Simulation summary

Ce3Ti2N6 [I4/mmm] by r2SCAN meta-GGA => cell volume per atom 14 A^3/atom
K2NaAuH5 [I4/mcm] by r2SCAN meta-GGA => cell volume per atom 17 A^3/atom